Computed values

The etch step ClF3(g) → ClF (on 1 N) + 2 F (each on 1 Al) (ClF3 breaking its Cl-F bond) on uncovered AlN (10-10) crystal face (A_cell = 0.93 nm²) was studied in HSE06-D3(BJ)//r2SCAN+rVV10 (remark: not checked against measurements), where its reaction energy (from the separated reactants to the product) equals -6.54 eV. An O atom (bonded to 2 In and 2 Zn; 2.97 Å from the defect) at an O vacancy holding two H (charge 0; as two H on metals; the missing O was bonded to 1 In, 1 Ga and 1 Zn; nearest metals Ga at 1.8 Å, Zn at 2.2 Å, In at 2.3 Å, Zn at 2.8 Å and Ga at 3.6 Å) in amorphous InGaZnO4 was studied in r2SCAN (remark: not checked against measurements; a learned potential made the glass; includes a lasting rearrangement of the glass; with the core hole its sign may differ), where its initial-state O 1s binding-energy shift (relative to its element's mean in the defect-free film) equals 0.42 eV and its initial-state O 1s binding-energy shift (relative to the same atom without the defect) equals -0.02 eV. interstitial B at the coincidence interface of Si-terminated NiSi2(111) with Ti-terminated TiN(111) (solute coverage 1 atom per 0.88 nm², 7:12 coincidence cell, 10.9° rotation, TiN strained -2.8% and -2.8%) was studied in RPBE (remark: the same calculation in r2SCAN missed its lab check; an idealized interface, with no sites tried inside the TiN; the conductor would break within itself first; a host atom has crossed to the other face), where its Rice-Wang change in the work of separation per solute atom (negative if embrittling) (solute on the NiSi2 fracture surface) equals 0.33 eV. B-substituted wurtzite AlN (8.33% of all cation sites) with substitution limited to every second c-plane cation layer (Al44B4N48 cell at zero stress, most favorable ferroelectric switching path found without constraints in 48 formula units) was studied in HSE06 on r2SCAN+rVV10 geometries (remark: not checked against measurements), where its switching barrier equals 82.2 meV per formula unit.